Computed values

| compound | system | method | remark | anharmonic frequency (Morse estimate) [1/cm] |
|---|---|---|---|---|
| β-Si$_3$N$_4$(0001) (NH$_2$: 6.0 nm⁻², NH: 6.0 nm⁻²) | band of the N-H stretch of weakly hydrogen-bonded NH bonded to two Si (2 modes per cell) at the reacting site after the step N-H* + N-Hf(NH2)3* → (N)2Hf(NH2)2* + NH3 (earlier: HfCl4 binds at N-H and loses Cl as HCl, then NH3 replaces the grafted group's Cl with NH2, releasing HCl (three times)), A$_{cell}$ = 1.5 nm² | r2SCAN+rVV10 | such values missed their lab check in r2SCAN+rVV10; the product may have lower forms; rough for a hydrogen-bonded group | 3265 |
| 4H-SiC(0001) slab with one OH adsorbed on every first-layer Si atom | band of the O-H stretch of hydrogen-bonded OH bonded to Si (the highest in wavenumber of 3 such; one mode per cell) at the reacting site after the step O-H* + Hf(NMe2)4 → O-Hf(NMe2)3* + HNMe2, A$_{cell}$ = 1.0 nm² | r2SCAN+rVV10 | an idealized termination; the product may have lower forms; rough for a hydrogen-bonded group | 3441 |
| α-cristobalite SiO2(101) with 4.9 single silanols per nm² | band of the O-H stretch of weakly hydrogen-bonded OH bonded to Si (the lower in wavenumber of 2 such; 2 modes per cell) at the reacting site before the step O-H* + HfBr4 → O-HfBr3* + HBr, 1.6 nm² cell | r2SCAN+rVV10 | such values missed their lab check in r2SCAN+rVV10; rough for a hydrogen-bonded group | 3499 |
| OH-terminated monoclinic ZrO$_2$(001) (7.5 bridging OH nm⁻²) | band of the O-H stretch of hydrogen-bonded OH bonded to two Zr (the lower in wavenumber of 2 such; one mode per cell) at the reacting site after the step O-H* + SiMe3(NMe2) → O-SiMe3* + HNMe2, A$_{cell}$ = 1.1 nm² | r2SCAN+rVV10 | such values missed their lab check in r2SCAN+rVV10; the product may have lower forms; rough for a hydrogen-bonded group | 3125 |
| amorphous InGaZnO4 with 6.9 OH per nm² | band of the O-H stretch of hydrogen-bonded OH bonded to Ga and In (one mode per cell) at the reacting site after the step O-H* + O-MoO2Cl* → (O)2MoO2* + HCl (earlier: MoO2Cl2 binds at O-H and loses Cl as HCl), 1.2 nm² cell | r2SCAN+rVV10 | such values missed their lab check in r2SCAN+rVV10; one small patch, and a learned potential made the glass; the product may have lower forms; rough for a hydrogen-bonded group | 3246 |
| GaN(10$\bar{1}$0) surface with each top-layer Ga capped by one NH$_2$ and each top-layer N by one H | band of the antisymmetric N-H stretch of weakly hydrogen-bonded NH2 bonded to Ga (2 modes per cell) at the reacting site before the step N-H* + SiMe3(NMe2) → N-SiMe3* + HNMe2, A$_{cell}$ = 1.0 nm² | r2SCAN+rVV10 | rough for a hydrogen-bonded group | 3351 |